First-principles data

Q: What does LDA on r²SCAN+rVV10 geometries give for a free-standing (101) film of 8 cation layers cut from monoclinic (P21/c) ZrO2 (with 3 H2O taken up on each face per 42 Å² cell) (remark: not checked against measurements)?
A: The energy with respect to the bulk monoclinic (P21/c) phase and isolated H₂O at 0 K is -68.9 meV per cation.